Calculated properties

crystal, space group, functional, result
YCu2PuO2S2, "P4mm, #99", DFT (r2SCAN), zz component of the Y electric-field-gradient tensor in its principal axis system 7.55 ×10²¹ V/m²; Y-site field-gradient asymmetry parameter 0.12; zz component of the Cu electric-field-gradient tensor in its principal axis system 0.59 ×10²¹ V/m²; Cu-site field-gradient asymmetry parameter 0.64; magnitude of CQ(Cu) 3.15 MHz; max. NQR freq. (Cu) 1.68 MHz
Ca2Ir2In, "C2/c, #15", DFT (r2SCAN), zz component of the Ir electric-field-gradient tensor in its principal axis system -16.0 ×10²¹ V/m²; Ir-site field-gradient asymmetry parameter 0.52
MgHgTe2, "R3m, #160", r²SCAN+rVV10, zz component of the Hg electric-field-gradient tensor in its principal axis system 0.21 ×10²¹ V/m²; Hg-site field-gradient asymmetry parameter 0.00
YPtSn3, "I4mm, #107", DFT (r2SCAN), zz component of the Pt electric-field-gradient tensor in its principal axis system -9.27 ×10²¹ V/m²; Pt-site field-gradient asymmetry parameter 0.00
Hg4Te2SeS, I-42m, r²SCAN+rVV10, zz component of the Hg electric-field-gradient tensor in its principal axis system -2.58 ×10²¹ V/m²; Hg-site field-gradient asymmetry parameter 0.92; magnitude of CQ(Hg) 24.2 MHz; max. NQR freq. (Hg) 13.7 MHz
Hf6AuAs2, "P-62m, #189", DFT (r2SCAN), zz component of the Au electric-field-gradient tensor in its principal axis system 10.2 ×10²¹ V/m²; Au-site field-gradient asymmetry parameter 0.00; magnitude of CQ(Au) 134 MHz; max. NQR freq. (Au) 67.2 MHz
K3Hg2PaSe6, "C2/m, #12", r²SCAN+rVV10, zz component of the Hg electric-field-gradient tensor in its principal axis system -48.8 ×10²¹ V/m²; Hg-site field-gradient asymmetry parameter 0.01; magnitude of CQ(Hg) 457 MHz; max. NQR freq. (Hg) 228 MHz; zz component of the Pa electric-field-gradient tensor in its principal axis system -27.7 ×10²¹ V/m²; Pa-site field-gradient asymmetry parameter 0.12
Ba2Au, "C2/m, #12", r²SCAN+rVV10, zz component of the Au electric-field-gradient tensor in its principal axis system -7.19 ×10²¹ V/m²; Au-site field-gradient asymmetry parameter 0.42; magnitude of CQ(Au) 95.1 MHz; max. NQR freq. (Au) 48.9 MHz
AlRuIrO6, "P-31c, #163", DFT (r2SCAN), zz component of the Ir electric-field-gradient tensor in its principal axis system 22.6 ×10²¹ V/m²; Ir-site field-gradient asymmetry parameter 0.00; magnitude of CQ(Ir) 447 MHz; max. NQR freq. (Ir) 223 MHz
Ru2IrGa4, "I4/mmm, #139", DFT (r2SCAN), zz component of the Ru electric-field-gradient tensor in its principal axis system 2.66 ×10²¹ V/m²; Ru-site field-gradient asymmetry parameter 0.84; magnitude of CQ(Ru) 29.6 MHz; max. NQR freq. (Ru) 8.04 MHz; zz component of the Ir electric-field-gradient tensor in its principal axis system 16.6 ×10²¹ V/m²; Ir-site field-gradient asymmetry parameter 0.00
Pt2Cu2Zn7, "Imm2, #44", DFT (r2SCAN), zz component of the Pt electric-field-gradient tensor in its principal axis system -12.6 ×10²¹ V/m²; Pt-site field-gradient asymmetry parameter 0.80
Sr2IrAgC, "P4/mmm, #123", DFT (r2SCAN), zz component of the Ir electric-field-gradient tensor in its principal axis system -89.8 ×10²¹ V/m²; Ir-site field-gradient asymmetry parameter 0.00
Nb2Ru5Ir, "Pbam, #55", DFT (r2SCAN), zz component of the Ir electric-field-gradient tensor in its principal axis system -4.41 ×10²¹ V/m²; Ir-site field-gradient asymmetry parameter 0.32
La5IrIn2, "Pbam, #55", DFT (r2SCAN), zz component of the Ir electric-field-gradient tensor in its principal axis system 42.6 ×10²¹ V/m²; Ir-site field-gradient asymmetry parameter 0.24; magnitude of CQ(Ir) 841 MHz; max. NQR freq. (Ir) 424 MHz
K3Na2AuP2, "P63/mmc, #194", r²SCAN+rVV10, zz component of the Au electric-field-gradient tensor in its principal axis system -67.6 ×10²¹ V/m²; Au-site field-gradient asymmetry parameter 0.00
IrPd2Ga2, "Cmmm, #65", DFT (r2SCAN), zz component of the Ir electric-field-gradient tensor in its principal axis system 4.55 ×10²¹ V/m²; Ir-site field-gradient asymmetry parameter 0.51; magnitude of CQ(Ir) 89.8 MHz; max. NQR freq. (Ir) 46.8 MHz
Au2Zn3, "P-3m1, #164", DFT (r2SCAN), zz component of the Au electric-field-gradient tensor in its principal axis system -7.33 ×10²¹ V/m²; Au-site field-gradient asymmetry parameter 0.00; magnitude of CQ(Au) 97.0 MHz; max. NQR freq. (Au) 48.5 MHz
Os3Sn7, Im-3m, DFT (r2SCAN), zz component of the Os electric-field-gradient tensor in its principal axis system -16.0 ×10²¹ V/m²; Os-site field-gradient asymmetry parameter 0.00; magnitude of CQ(Os) 333 MHz; max. NQR freq. (Os) 166 MHz
Sr3Pd8Pt, R-3m, DFT (r2SCAN), zz component of the Pt electric-field-gradient tensor in its principal axis system -22.8 ×10²¹ V/m²; Pt-site field-gradient asymmetry parameter 0.00
ZrAuIn2, "P4/mmm, #123", DFT (r2SCAN), zz component of the Au electric-field-gradient tensor in its principal axis system 18.3 ×10²¹ V/m²; Au-site field-gradient asymmetry parameter 0.00
Sr3Ir4In4, "I-43m, #217", DFT (r2SCAN), zz component of the Ir electric-field-gradient tensor in its principal axis system -14.3 ×10²¹ V/m²; Ir-site field-gradient asymmetry parameter 0.00
Y6Rh5Pt, "Cmmm, #65", DFT (r2SCAN), zz component of the Pt electric-field-gradient tensor in its principal axis system 0.64 ×10²¹ V/m²; Pt-site field-gradient asymmetry parameter 0.62
Ir2FeGa, "I4/mmm, #139", DFT (r2SCAN), zz component of the Ir electric-field-gradient tensor in its principal axis system 6.71 ×10²¹ V/m²; Ir-site field-gradient asymmetry parameter 0.00; magnitude of CQ(Ir) 132 MHz; max. NQR freq. (Ir) 66.2 MHz
LaMg2Pt, Cmcm, DFT (r2SCAN), zz component of the Pt electric-field-gradient tensor in its principal axis system 31.0 ×10²¹ V/m²; Pt-site field-gradient asymmetry parameter 0.68